HgHfS2 in R-3m / Boltzmann equation in r²SCAN+D4 / mean phonon Γ/ω (r2SCAN+vdW, 300 K): 22.6 %
CdPo in F-43m / Boltzmann equation in r²SCAN+rVV10 / mean phonon Γ/ω (r2SCAN+vdW, 300 K): 3.1 %
AgHg2InSe4 in Cm / Boltzmann equation in r²SCAN+rVV10 / mean phonon Γ/ω (r2SCAN+vdW, 300 K): 11.8 %
Cr2SiO4 in Fddd / Boltzmann equation in r²SCAN+rVV10 / mean phonon Γ/ω (r2SCAN+vdW, 300 K): 1.2 %
BaAgTeF in P4/nmm / Boltzmann equation in r²SCAN+rVV10 / mean phonon Γ/ω (r2SCAN+vdW, 300 K): 14.9 %
Ge2Te3 in R-3m, temperature: 300 / Boltzmann equation in r²SCAN+rVV10 (remark: relaxed again to a c axis 10% longer than its try's) / mean phonon Γ/ω (r2SCAN+vdW, 300 K): 3.1 % / fractional contribution of intermode tunnelling to κph at T = 300 K from the phonon Boltzmann equation in r2SCAN: 7.00 %
CeMo2O8 in P-3m1 / Boltzmann equation in r²SCAN+D4 / mean phonon Γ/ω (r2SCAN+vdW, 300 K): 8.3 %
SiTe in R-3m, temperature: 300 / Boltzmann equation in r²SCAN+rVV10 / mean phonon Γ/ω (r2SCAN+vdW, 300 K): 4.4 % / fractional contribution of intermode tunnelling to κph at T = 300 K from the phonon Boltzmann equation in r2SCAN: 3.00 %